Simulation summary

Compound & Symmetry & Case & expt. & Functional & Remark & Result \\
\hline
USrO₄ & R3̄m, rhombohedral & (112̄0)-oriented surface, 7.8 Å film & - & DFT-r2SCAN & - & calculated min. direct gap 2.207 eV \\
ordered Mg₀.₄Zn₀.₆S₀.₈Te₀.₂ & R3m, rhombohedral & - & - & WC & - & calculated min. direct gap 0.237 eV \\
AlIn₂As₃ & C2, monoclinic & - & - & r²SCAN+D3(BJ) & - & calculated min. direct gap 0.926 eV \\
YLiS₂ & I4₁/amd, tetragonal & (101)-oriented surface, 9.7 Å film & - & DFT-r2SCAN & - & calculated min. direct gap 2.938 eV \\
AuGaSe2 & P42/m & (101) surface, 4.4 Å film & - & DFT-PBEsol & - & calculated min. direct gap 1.600 eV \\
BaInTaO5 & - & (110) film, about 11 Å thick (on the ordered crystal's own axes), with Pb for the outermost Ba & - & DFT-HSE06 & - & calculated min. direct gap 4.199 eV \\
chalcopyrite SnCdSb₂ & - & (110)-oriented surface, 9.2 Å film & - & HISS+SOC & - & calculated min. direct gap 1.214 eV \\
Na₂FrAsS₄ & I4̄2m, tetragonal & (100)-oriented surface, 10.8 Å film & - & HISS & - & calculated min. direct gap 3.770 eV \\
Ga₅NP₃As & R3m, rhombohedral & (112̄0)-oriented surface, 7.5 Å film & - & DFT (LDA) & - & calculated min. direct gap 1.104 eV \\
ordered Mg₀.₂Zn₀.₈Se₀.₈Te₀.₂ & Imm2, orthorhombic & (010)-oriented surface, 8.2 Å film & - & HSEsol & - & calculated min. direct gap 2.541 eV \\
ordered Hg₀.₅Zn₀.₅S & - & film, in (100) orientation,, about 10 Å thick (on the ordered crystal's own axes), with Se for the outermost S & - & HISS+SOC & - & calculated min. direct gap 2.608 eV \\
Al₂InAsSb₂ & Imm2, orthorhombic & (010)-oriented surface, 6.5 Å film & - & WC & - & calculated min. direct gap 0.454 eV \\
SrCO₃ & Ama2, orthorhombic & (110)-oriented surface, 8.0 Å film & - & HISS & - & calculated min. direct gap 6.172 eV \\
SrAg2Te2 & P-3m1 & (10-11) surface, 10.6 Å film & - & HISS & - & calculated min. direct gap 2.310 eV \\
HgSn₂S₃ & I4/mmm, tetragonal & (100)-oriented surface, 3.9 Å film & - & DFT-HSE06 & - & calculated min. direct gap 2.315 eV \\
CsCl-type CsH & - & (110)-oriented surface, 10.5 Å film & CsH (Fm-3m): band gap = 4.4 eV (at zero pressure) & DFT-PBEsol & - & calculated min. direct gap 2.676 eV \\
SnAlO₃ & P3̄1m, trigonal & - & - & DFT-HSE06 & - & calculated min. direct gap 3.468 eV; hole effective mass (harmonic mean over directions) 0.510 m₀ \\
Na2CrO4 & I-42m & (100) surface, 11.0 Å film & - & HSE12s & - & calculated min. direct gap 4.608 eV \\
Pb2CdSe2Te & P-3m1 & (10-10) surface, 11.1 Å film & - & DFT-HSE06 & - & calculated min. direct gap 1.387 eV \\
AuCsSe₂S & C2/c, monoclinic & (001)-oriented surface, 10.6 Å film & - & optB88-vdW & - & calculated min. direct gap 1.790 eV \\
In3AlN2As2 & Cm & (010) surface, 5.5 Å film & - & r²SCAN+rVV10 & - & calculated min. direct gap 0.767 eV \\
In₂TeS₄ & I4/m, tetragonal & (100)-oriented surface, 7.3 Å film & - & HLE17 & - & calculated min. direct gap 2.185 eV \\
HgCsFCl₂ & P2₁/m, monoclinic & (010)-oriented surface, 6.7 Å film & - & DFT-HSE06 & doubtful: the cells may differ in a second way, such as a distortion that only some of them made, so their differences needn't come from the stated change & calculated min. direct gap 4.478 eV \\
ordered W₀.₅Mo₀.₅S₁.₅Se₀.₅ & Pm, monoclinic & - & - & PBE0@PBE & - & calculated min. direct gap 2.707 eV \\